DFT results

According to r2SCAN+rVV10, K2TlYCl6 (space group P21/c) has a mean K Bader volume of 21.7 Å^3, a mean Tl Bader volume of 32.0 Å^3, a mean Y Bader volume of 13.8 Å^3 and a mean Cl Bader volume of 35.4 Å^3.
At the r2SCAN level, the Y-Pd-Bi compound Y<sub>5</sub>Pd<sub>2</sub>Bi (space group I4/mcm) shows a mean imaginary part of the interband dielectric function from 800 to 2500 nm of 37.
At the r2SCAN level, barium lanthanum neptunium oxide (BaLaNpO<sub>6</sub>) (space group P-31c) shows a theoretical minimum direct band gap with spin-orbit coupling of 1.19 eV.
At the r2SCAN+rVV10 level, tetragonal AuCsI<sub>3</sub> perovskite shows an elastic tensor component C<sub>11</sub> of 30.0 GPa, an elastic tensor component C<sub>12</sub> of 17.9 GPa, an elastic tensor component C<sub>13</sub> of 4.5 GPa, an elastic tensor component C<sub>33</sub> of 35.1 GPa, an elastic tensor component C<sub>44</sub> of 4.2 GPa and an elastic tensor component C<sub>66</sub> of 10.1 GPa.
According to HSE06, calcium gallium tin oxide (CaGa<sub>2</sub>SnO<sub>6</sub>) (space group R-3) has a theoretical direct gap E<sub>g</sub>^dir of 5.16 eV, a theoretical E<sub>gap</sub> with SO coupling of 4.97 eV and a theoretical minimum direct band gap with spin-orbit coupling of 5.15 eV.
According to r2SCAN, MgCuGe<sub>2</sub>O<sub>6</sub> (space group C2/c) has an electron effective mass m<sub>n</sub>* (density of states) of 7.2 m_e, an effective density of states in the conduction band at 300 K of 4.9e+20 per cm³, an energy difference from the first conduction band to the next with the same spin of 1.55 eV, a hole eff. mass of 4.7 m_e, a density of states effective mass of holes of 5.2 m_e and a N<sub>V</sub> (300 K) of 3e+20 per cm³.
According to r2SCAN+U shifted to the HSE06 gap, barium yttrium cobalt oxide (Ba<sub>5</sub>Y<sub>8</sub>Co<sub>4</sub>O<sub>21</sub>) (space group I4/m) has a refractive index n (λ → ∞) of 2.01, a high-frequency dielectric constant ε<sub>∞</sub> of 4.06, a 589 nm refractive index of 2.06, a birefringence in the long-wavelength limit of 0.029, an optical birefringence at 589 nm of 0.034 and a ν<sub>d</sub> of 33.
According to r2SCAN, LaYMgGa (space group F-43m) has a shear modulus of 31.3 GPa, a Young modulus of 77.7 GPa, a Poisson ratio of 0.24, a volumetric mass density of 5.03 g/cm3, a bulk modulus of 49.8 GPa and a universal anisotropy of 1.5.